DFT results

1. otherwise H-terminated Si(001)-2×1, band of the bend of GeH bonded to Cl and two Si (the higher in wavenumber of 2 such; one mode per cell) at the reacting site before the step Cl* + H* → HCl(g) (with one atom from each of two neighbouring top atoms that aren't dimerised (GeH-Cl and GeH-H); each site atom also has an outer H), 2.4 nm² cell: DFT (PBEsol) (remark: not checked against measurements) out-of-plane IR intensity per cell 6.9 km/mol
2. CH2CNH* on Si-terminated IrSi(011) (setting with b < a < c): detailed balance with unit sticking on r²SCAN+rVV10//rev-vdW-DF2 (remark: the same calculation in rev-vdW-DF2 missed its lab check on binding energies) desorption rate constant at 200 °C, log10(k/s⁻¹) -11.6, desorption rate constant at 300 °C, log10(k/s⁻¹) -6.3, desorption rate constant at 400 °C, log10(k/s⁻¹) -2.6
3. pristine Ru(0001), surface Ru atom (bonded to 9 Ru, and to Ga of the adsorbate; level with the adsorbate-free surface's top heavy atom; one of 3 alike) beside reacted GaCl3 (split into ClGa (on Ru) and 2 × Cl (on Ru)), coverage 0.99 per nm²: RPBE ΔSCF on r²SCAN+rVV10 geometries (remark: its lab check passed, but had no case like this; other products may be lower) BE(Ru 3d5/2) relative to the Fermi edge with single-line experimental calibration 279.61 eV, Ru 3d5/2 CLS relative to the substrate component -0.38 eV
4. GaAs, P on the Ga site, net spin 0 μB at charge +2 and 1 μB at charge +1: DFT (r2SCAN) (remark: such energies were too low in their lab check) photon energy of vertical emission on electron capture at charge +2, if radiative 0.35 eV, E_abs for electron photoemission to the conduction band from q = +1 (vertical) 0.71 eV, vertical PL energy, valence band hole captured by the defect at q = +1 0.25 eV, E_opt (vertical), hole photoionization to the valence band from charge +2 0.61 eV
5. electron-induced heterolytic cleavage of an isolated HOCH2CH2OH molecule into CH2OH⁺ and CH2OH⁻ ions, parent molecule: ethylene glycol: PBE0-D3(BJ)//ωB97X-D3(BJ) (remark: not checked against measurements) 0 K thermochemical threshold energy 11.49 eV
6. an isolated pair of neutral Kr and Ta atoms, lowest electronic state found, relative to the separate atoms: scalar-relativistic LDA (remark: not checked against measurements) interaction energy at a separation of 0.8 Å 540.7 eV, interaction energy at a separation of 0.9 Å 336.2 eV, interaction energy at a separation of 1 Å 214.2 eV
7. clean CoSi2(111) surface with Si–Co–Si trilayer termination, surface Si atom (bonded to 3 Co and 2 Si, and to Co of the adsorbate; 0.1 Å below the adsorbate-free surface's top heavy atom) beside intact adsorbed Co(CO)3(NO), coverage 0.91 per nm²: RPBE ΔSCF on r²SCAN+rVV10 geometries (remark: its lab check passed, but had no case like this; at best metastable, as a reacted form is lower) BE(Si 2p3/2) relative to the Fermi edge with single-line experimental calibration 99.06 eV, Si 2p3/2 CLS relative to the substrate component -0.44 eV
8. gaseous Si(CF3)4, name: tetrakis(trifluoromethyl)silane: ωB97M-V//ωB97X-D3(BJ) (remark: not checked against measurements; the ion is at best metastable) AIE 11.65 eV
9. bare amorphous InGaZnO4, F atom (bonded to Zn of the surface) of intact adsorbed ClF3, coverage 0.86 per nm²: r²SCAN ΔSCF on r²SCAN+rVV10 geometries (remark: not checked against measurements; one small patch, and a learned potential made the glass; partly dissociated, with a bond stretched by over 18%; at best metastable, as a reacted form is lower) F 1s core-level binding energy shift ΔE_B referenced to F in the 1.71 Å F–Cl bond of the free ClF3 molecule -2.60 eV, initial-state part of the F 1s shift (relative to F bonded to Cl in gaseous ClF3, 1.71 Å from its heavy neighbour) -0.72 eV, final-state (screening) part of the F 1s shift (relative to F bonded to Cl in gaseous ClF3, 1.71 Å from its heavy neighbour) -1.88 eV
10. hydrogenated amorphous silicon carbonitride (SiCN:H) with 39% H (modelled as Si36N22C28H54), reaction Si-CH3 + HF → Si-F + CH4 of one molecule with one Si-CH3 bond, at one 1.87 Å bond picked for a low transition state, with the attacked Si bonded to 2 N and 2 C, and the leaving C to 3 H and 1 Si at angles of 110°, 111° and 113° to the bond, in the product: r²SCAN+rVV10 (remark: the glass is a bond-switching model) distance between the attacked Si and the F of the molecule 1.62 angstrom
11. amorphous Ga2O3, O atom (bonded to 3 Ga; 3.06 Å from the defect) at interstitial H (charge -1; as a hydroxyl; nearest metals Ga at 2.4 Å, Ga at 2.6 Å, Ga at 2.7 Å, Ga at 2.8 Å and Ga at 2.9 Å): LAK on r²SCAN geometries (remark: such values missed their lab check; a learned potential made the glass; metals trap two of the electrons, and in HSE06 such forms are almost never as stable as charge +1; includes a lasting rearrangement of the glass) C_Q (e²qQ/h) of ¹⁷O 5.80 MHz
12. wurtzite AlN with 33.3% In on the cation sublattice, (0001) film at +2% biaxial strain, one quasi-random Al32In16N48 cell: DFT (r2SCAN) (remark: the same calculation in r2SCAN+rVV10 missed its lab check) ε_∞ perpendicular to c 5.10, extraordinary component of the high-frequency dielectric tensor, E ∥ c 5.26